nickel indium carbide Ni6In2C [Fm-3m]
functional: PET-OMat-S (machine-learned potential)
energy of formation: -0.13 eV/atom

RbCa2O6I [R-3]
functional: SevenNet-l3i5 (machine-learned potential)
energy of formation: -1.75 eV/atom

C4MoSi2Ti [P3m1]
functional: r2SCAN meta-GGA
energy of formation: 0.01 eV/atom

Pt4Si3Ge [Pm]
functional: DFT (PBEsol)
energy of formation: -0.67 eV/atom

sodium phosphide (Na3P) [P6/mmm]
functional: r²SCAN+D3(BJ)
remark: doubtful: it includes the strain energy of another functional's geometry
energy of formation: -0.39 eV/atom
experimental value: Na3P (Na3As type, P63/mmc): formation enthalpy -32 kcal/mol

Cd2Hg2ZnSe5 [R3m]
functional: DFT-LDA
energy of formation: -0.39 eV/atom

LaRhSi3 [I4mm]
functional: DFT (PBEsol)
energy of formation: -0.91 eV/atom

cubic antiperovskite Ca3GeO [Pm-3m]
functional: SevenNet-0 (machine-learned potential)
energy of formation: -1.60 eV/atom